{"formula": "monoclinic KNbO3", "sg": "Pm", "case": "As_{Nb}, site fraction 1/6", "xc": "hybrid DFT (HSE06)", "calculated largest gap near EF [eV]": 3.344, "calculated energy of the lowest unoccupied state relative to the highest occupied state [eV]": 3.344}
{"formula": "chalcopyrite As2SnZn", "measured": "band gap = 0.7 eV", "xc": "hybrid DFT (HSE06)", "calculated largest gap near EF [eV]": 0.670, "calculated energy of the lowest unoccupied state relative to the highest occupied state [eV]": 0.670}